Within DFT (LDA), Hf2Ti2NbC3N2 in #44 (remark: doubtful: it includes the strain energy of another functional's geometry) is found to have an enthalpy of mixing ΔH_mix from the Imm2 end members Hf2Ti2NbN5 and Hf2Ti2NbC5 of -41.15 meV per atom.